Calculated properties

Within rev-vdW-DF2 on r2SCAN+rVV10 geometries, the reaction Al-O + NH3 → Al-NH2 + H-O of one molecule with one Al-O bond in non-crystalline LaAlO3 (at one 1.81 Å bond picked as typical, with the attacked Al bonded to 4 O, and the leaving O to 2 Al and 2 La at angles of 94°, 97° and 158° to the bond) (remark: barely checked against measurements; a learned potential made the glass; other bonds change too; probably about 0.2 eV too low, to judge by coupled cluster on molecules; the search is unsure in glasses with a metal; includes the molecule's move from another atom, where it may react more easily; the attacked bond doesn't fully break) is found to have an activation barrier (from the molecule's lowest state beside the bond) of 1.61 eV.
Within harmonic transition-state theory on rev-vdW-DF2, the reaction Rh(C2H4)2(acac)* → Rh(C2H4)(acac)* + C2H4* on Rh(111) precovered with 6.4 CH3 per nm² (1.57 nm² cell, acac: acetylacetonate) (remark: this method missed its lab check on clean surfaces' barriers; a lower path may have been missed; DFT didn't follow the whole path; may be too fast, as any rise to the separated fragments isn't counted) is found to have a log10 of the forward rate constant in s⁻¹ (200 °C) of -2.1, a log10 of the forward rate constant in s⁻¹ (300 °C) of 0.2, a log10 of the forward rate constant in s⁻¹ (400 °C) of 1.9 and a log10 of the reaction probability per collision from the gas (300 °C, if the layer doesn't block it) of -10.4.
Sn substituting for Au at the Σ7 (321)[-111] symmetric tilt grain boundary in fcc Au (one Sn atom per 0.32 nm² of boundary, pulled along its normal at 0 K with the lateral lattice held, 44-site bicrystal 5.1 Å across at its narrowest with boundaries 12 Å apart) was studied in DFT (PBEsol) (remark: not checked against measurements), where its change in the ideal tensile strength from the clean boundary's equals -23.4 %.
Within PBEsol at r2SCAN's lattice, B on Ga's site next to a vacancy of N in wurtzite GaN in P63mc (charge +1, C3v symmetry, local vibrational mode: the 3rd highest of 5, mostly of atoms other than the defect's B, 2-fold degenerate, in a phonon gap) (remark: its lab check passed, but had no case like this) is found to have a harmonic wavenumber of 468 cm-1.
Within r2SCAN+rVV10, initially bare Si(111), with adatoms and rest atoms (2×2), after adsorbing 11.7 F per nm² (1.53 nm² cell) (remark: a rebuilt layer, which a real surface needn't reach) is found to have a number of broken back bonds in the cell of 9.
thermal ALD of Co on Co(0001) from CoCp(CO)2, then H2O2 (doses: 10 Pa for 2 s then 100 Pa for 10 s, with 5 s purges) was studied in a mean-field microkinetic model on optB88-vdW//rev-vdW-DF2 (worse than guessing on published processes) (remark: this model missed its lab check; the model has no sink for the precursor's carbon, so any that stays limits growth; the window has gaps; near this end, the cycles swing, perhaps falsely, and their mean is taken), where its lowest temperature of the ALD window (scanned from 50 to 400 °C) equals 275 °C.
Ar at an interstitial site in MgSe8Zn7 in F-43m (an ordered alloy, with the pure elements as reservoirs) was studied in r2SCAN with HSE06 band edges (remark: a lower state may be missing; not checked against measurements), where its formation energy with Fermi level in mid gap equals 3.60 eV and its most stable charge with Fermi level in mid gap equals 0.00 e.
Within BEEF-vdW on rev-vdW-DF2 geometries, an ordered monolayer of the carboxylic acid C9H18O2 (R-COOH → RCOO* + ½ H2, R = octyl) on bare WC(0001), ending in W (5.47 molecules per nm², 2 per cell) (remark: not checked against measurements) is found to have a reaction energy per molecule (from the uncoated surface and the gas, negative if favourable) of -2.00 eV and a work function of the uncoated surface of 5.09 eV.
Within DFT (r2SCAN), a complex of H at an interstitial site and a W vacancy defect in 2H-tungsten(IV) selenide in P63/mmc (2H polytype, at the measured lattice, charge -2, Cs but nearly C2v symmetry, local vibrational mode: the 3rd highest of 3, a bend or wag of H across its bonds to W and W) is found to have a harmonic wavenumber of 824 cm-1 and a harmonic wavenumber (D in place of the defect's H) of 585 cm-1.
Pbcn-phase HfO2 with Be substituting 3.12% of the cations, compensated by O vacancies at 1.56% of O sites (clamped to the polar phase's (111) plane at +2% biaxial strain, in its own lowest orientation, one quasi-random Hf31BeO63 cell) was studied in r2SCAN+rVV10, where its mean Bader charge of Be equals 1.76 e, its mean Bader charge of Hf equals 2.73 e and its mean Bader charge of O equals -1.37 e.
Within HSE06 ΔSCF on r2SCAN+rVV10 geometries, a surface Zn atom (bonded to 4 O; 2.5 Å below the adsorbate-free surface's top heavy atom; one of 2 alike) beside the adsorbed product of the step O-InCl2* + H2O → O-InCl(OH)* + HCl (earlier: InCl3 monomer binds at O-H and loses Cl as HCl) on non-crystalline InGaZnO4 carrying 6.9 OH per nm² of surface (coverage 0.86 per nm²) (remark: its lab check passed, but had no case like this; one small patch, and a learned potential made the glass; the surface is metastable, as it has a lower form; the product may have lower forms) is found to have a core-level Zn 2p3/2 binding-energy shift (relative to the substrate's own line) of -0.16 eV.
P on Si's site next to P on Si's site in ZrSiO4 in I41/amd (in its lowest form at each charge) was studied in hybrid DFT (HSE06) (remark: not checked against measurements), where its relaxation volume (charge 0) equals 3.3 Å³, its slope of the formation energy with tensile biaxial strain in the (001) plane (charge 0) equals -28 meV/%, its slope of the formation energy with tensile strain under uniaxial stress along [100] (charge 0, minimum over orientations) equals -16 meV/% and its slope of the formation energy with tensile strain under uniaxial stress along [100] (charge 0, maximum over orientations) equals -10 meV/%.
Within r2SCAN on HSE06 geometries, Sc on Si's site next to a vacancy of C in 4H-SiC in P63mc (4H polytype, charge 0, spin 1/2, on the hexagonal site of C and the quasi-cubic site of Si, about Cs symmetry, nucleus: Si with 3 C at 1.86 to 1.88 Å, with the most spin) is found to have a net spin on the atom (in its Voronoi cell) of 0.328 electrons.
GaSb in F-43m (in shear on (110) along [001], other stresses relaxed) was studied in DFT (r2SCAN), where its shortest Ga-Sb distance (among the unstrained crystal's neighbours, at the highest stress) equals 2.62 Å and its longest Ga-Sb distance (among the unstrained crystal's neighbours, at the highest stress) equals 2.91 Å.
Within RPBE//r2SCAN+rVV10, the reaction O-Ti(OtBu)3* + H2O → O-Ti(OH)(OtBu)2* + tBuOH (co-reactant's ligand exchange; following O-H* + Ti(OtBu)4 → O-Ti(OtBu)3* + tBuOH; the grafted Ti is bonded to one O of the surface) on hydroxylated α-cristobalite SiO2(101) (single silanols, 4.9 OH/nm²) (1.63 nm² cell) (remark: r2SCAN+rVV10 missed its lab check on barriers; a higher saddle may lie on the way) is found to have an activation barrier (from the adsorbed state) of 0.97 eV, a transition-state energy (relative to the separated reactants) of 0.64 eV, a reverse barrier (from the adsorbed products) of 0.23 eV and an overall barrier (largest rise from any state to a later one, desorption included) of 0.97 eV.
Within r2SCAN with half a core hole, an O atom (neighbours Ga at 1.84 Å (which has 4 O), Ga at 1.84 Å (4 O), Zn at 1.96 Å (5 O)) in a-InGaZnO (In:Ga:Zn = 1:4:1) (defect-free, quenched sample 6, rearranged to a lower form, 1 eV broadening, energy scale calibrated to ZnO's measured peak) (remark: such values missed their lab check; a learned potential made the glass) is found to have an onset of the O K-edge absorption (where the cross-section reaches 0.25 Mb) of 533.00 eV, a centroid of the O K-edge absorption (over 528 to 548 eV) of 539.25 eV, a peak energy of the O K-edge absorption (1st of 3 peaks) of 535.6 eV, a peak energy of the O K-edge absorption (2nd of 3 peaks) of 537.3 eV and a peak energy of the O K-edge absorption (3rd of 3 peaks) of 545.5 eV.
One impact of a neutral 50 eV Ar atom on bare Cu(111) (incident at 75° from the normal, on a line that passes 1.68 Å from Cu at the top and 0.98 Å from Cu at the top, slab at 0 K, depths below the host's highest atom, negative above it) was studied in r2SCAN molecular dynamics (remark: one trajectory, not a mean), where its gain in potential energy (at 145.8 fs) equals 0.96 eV and its gain in potential energy (at 185.9 fs) equals 0.70 eV.
Within r2SCAN+rVV10, Ni at an interstitial site in alpha-diarsenic tritelluride is found to have a distance from the Ni atom to its nearest neighbour, As (charge +2) of 2.37 Å and a distance from the Ni atom to its nearest neighbour, As (charge 0) of 2.27 Å.
Within HSE06 on r2SCAN geometries, an O atom (bonded to 1 In and 2 Ga; 3.16 Å from the defect) at an O vacancy (charge +2; the missing O was bonded to 1 In and 2 Ga; nearest metals Ga at 2.4 Å, In at 2.5 Å, Ga at 2.5 Å, In at 3.1 Å and Ga at 3.6 Å) in amorphous ternary oxide containing indium and gallium in a mole ratio of 1 to 2 (remark: such values missed their lab check; a learned potential made the glass; includes a lasting rearrangement of the glass) is found to have a quadrupole coupling C_Q of ¹⁷O of 6.11 MHz.
Be-doped rocksalt AlN with 18.8% cation substitution and charge-compensating vacancies on 6.25% of the nitrogen sites (stress-free, one quasi-random Al39Be9N45 cell) was studied in r2SCAN+rVV10, where its effective coordination number of Al equals 5.5, its mean bond length of Al equals 1.994 Å, its effective coordination number of Be equals 3.3, its mean bond length of Be equals 1.757 Å, its effective coordination number of N equals 5.2 and its mean bond length of N equals 1.949 Å.
Within r2SCAN+rVV10, Mn_6/RuAl(110) (clean surface) (lowest form found, unreacted with the surface) (remark: this method missed its lab check; the program warned about an electronic state; the slab's magnetism may be an artefact) is found to have a binding energy per atom against isolated adatoms (positive if bound) of 0.16 eV, an energy to detach one atom as an isolated adatom of 0.29 eV, a binding energy per atom against free atoms (positive if bound) of 3.65 eV and an energy to split into adsorbed clusters of 3 and 3 atoms of 0.12 eV.
a metal–ferroelectric–metal stack (P4mm PbTiO3 (001) film, NiAl (001) electrodes with Ni termination, short-circuited) (16 cation planes thick, ending in TiO2 below and PbO above, CsCl-type NiAl strained to fit the film, abrupt single-domain model, polarized toward the top interface, at the interface that the polarization points away from) was studied in r2SCAN+rVV10 (remark: not checked against measurements), where its distance from the film's outermost cations to the electrode's first plane equals 2.20 Å, its buckling of the electrode's first plane equals 0.00 Å, its Bader charge of the nearer half of the electrode equals 2.67 e/nm², its mean Bader charge of the film's outermost O equals -1.18 e and its greatest height of the film's O beyond its outermost cations equals 0.33 Å.
B on Al's site next to Mg on Al's site in wurtzite AlN in P63mc (charge 0, spin 1/2, about Cs symmetry, nucleus: Al with 4 N at 1.87 to 1.90 Å, 1.9 Å from the atom with the most spin) was studied in hybrid DFT (HSE06) (remark: the isotropic part lacks core polarization), where its principal ²⁷Al hyperfine value (smallest in size) equals -22.4 MHz, its principal ²⁷Al hyperfine value (middle in size) equals -26.3 MHz and its principal ²⁷Al hyperfine value (largest in size) equals -27.0 MHz.
Within PBE0-D3(BJ)//ωB97X-D3(BJ), the vapor-phase conversion of Ti(CH3)Cl3 and OH into Ti(CH2)Cl3 and H2O by an abstraction mechanism (remark: the same calculation in ωB97M-V missed its lab check on transition metals' reaction enthalpies) is found to have a reaction enthalpy at 298 K of -75.1 kJ/mol.
A Ti vacancy defect in rutile (titanium(IV) oxide) (net spin 0 μB at charge -2 and 1 μB at charge -3, in a metastable form at charge -3) was studied in hybrid DFT (HSE06) (remark: one charge is never the lowest (negative U); an unsure charge correction; depends on the cell's size; from an extrapolated curve; such barriers missed their lab check, and real ones can be far lower), where its classical capture barrier from the configuration-coordinate curves (electron capture at charge -2) equals 0.08 eV and its Marcus capture barrier (electron capture at charge -2) equals 0.08 eV.
Within DFT (r2SCAN), an O atom (bonded to 2 Ga and 1 Zn; 2.31 Å from the defect) at interstitial H (charge -1; as a hydroxyl; nearest metals Ga at 2.3 Å, Ga at 2.3 Å, Zn at 3.0 Å, Ga at 3.0 Å and Ga at 3.1 Å) in amorphous ternary oxide containing gallium and zinc in a mole ratio of 5 to 1 (remark: such values missed their lab check; a learned potential made the glass; the structure isn't a minimum in HSE06; metals trap two of the electrons) is found to have a quadrupole coupling C_Q of ¹⁷O of 5.53 MHz and a field-gradient asymmetry η of 0.61.
Within r2SCAN+rVV10, a short-circuited Rh(111)/Hf0.5Zr0.5O2(111)/Rh(111) capacitor with the film in the ferroelectric Pca2_1 phase (6 cation planes thick, ordered alloy, fcc Rh strained to fit the film, abrupt single-domain model, polarization counted from cubic fluorite, with 1/2 O added and 1/2 H added for each outermost cation at its top interface, polarized toward the top interface, planes counted from the interface that the polarization points away from) (remark: not checked against measurements) is found to have a density of states at the Fermi level in cation plane 1 of 0.043 per eV per cation, a density of states at the Fermi level in cation plane 2 of 0.0025 per eV per cation, a density of states at the Fermi level in cation plane 3 of 0.00011 per eV per cation, a density of states at the Fermi level in cation plane 4 of 6.8e-05 per eV per cation, a density of states at the Fermi level in cation plane 5 of 0.0012 per eV per cation and a density of states at the Fermi level in cation plane 6 of 0.028 per eV per cation.
Within rev-vdW-DF2, AlH2(EtCp) adsorbed on Al-terminated Ni2Al3(10-11) (remark: an adsorbate's ring lies on the surface, and has nearly left its metal) is found to have a zero-point energy change on adsorption of -0.03 eV, a net Bader charge on the adsorbate of -2.94 e, a work function change on adsorption (one adsorbate per 1.21 nm²) of 0.07 eV and a highest harmonic wavenumber of the adsorbate of 3001 cm-1.
Within binary-encounter-Bethe (BEB) theory on Hartree-Fock orbitals with an ωB97M-V threshold, gaseous CrO2H(NMe2) (name: (dimethylamido)hydridodioxochromium) (remark: not checked against measurements; its ionization threshold is unsure) is found to have an electron-impact ionization rate coefficient (Maxwellian electrons, kT = 2 eV) of 1.4e-16 m³/s, an electron-impact ionization rate coefficient (Maxwellian electrons, kT = 3 eV) of 1.4e-15 m³/s, an electron-impact ionization rate coefficient (Maxwellian electrons, kT = 5 eV) of 1.1e-14 m³/s and an electron-impact ionization rate coefficient (Maxwellian electrons, kT = 10 eV) of 7e-14 m³/s.
Within r2SCAN+rVV10 on rescaled r2SCAN geometries, interstitial C in Ta2N in P-31m (another low site, C next to 6 Ta, host N displaced off the lattice sites, 2.14 Å from the nearest ideal Ta site) (remark: not checked against measurements; the lowest interstitial has a host atom off its site, which may take a high barrier to reach) is found to have a relative energy (above r2SCAN's most stable site, which has C next to 6 Ta, host N displaced off the lattice sites; without zero-point energy) of 0.07 eV.
Within HSE06 on r2SCAN geometries, an O atom (bonded to 1 Ga and 3 Zn; to 1 Ga and 2 Zn without the defect; 3.13 Å from the defect) at an O vacancy with one H 2.3 Å away (charge -1; as H on metal; the missing O was bonded to 2 Ga and 1 Zn; the metals nearest to the vacant site are Ga at 1.6 Å, Ga at 1.8 Å, Zn at 2.5 Å, Zn at 2.9 Å and Zn at 3.3 Å) in amorphous ternary oxide containing gallium and zinc in a mole ratio of 1 to 5 (remark: such values missed their lab check; a learned potential made the glass; metals trap two of the electrons, and in HSE06 such forms are almost never as stable as charge +1) is found to have a quadrupole coupling C_Q of ¹⁷O of 4.05 MHz.
Within HSE06-D3(BJ)//r2SCAN+rVV10 with a ωB97M-V cluster correction, the etch step (*Si)Ge(OH)3 + H2O(g) + H2O(g) → *SiH + Ge(OH)4(g) + H2O(g) (H2O breaking the last Ge-Si back bond, with a second H2O as the proton's relay; once the site has reacted with 2 H2O) on H-covered Si0.5Ge0.5(100) surface (2×1, 1 H on each dimer atom) (at the Ge that starts bonded to O at 1.78, O at 1.79, O at 1.80 and Si at 2.40 Å, whose 2.40 Å bond breaks, 1.22 nm² cell) (remark: r2SCAN+rVV10 missed its lab check on barriers; one random arrangement of the alloy; the relay never takes the proton) is found to have an activation barrier (from the adsorbed state) of 2.09 eV and a transition-state energy (relative to the separated reactants) of 1.20 eV.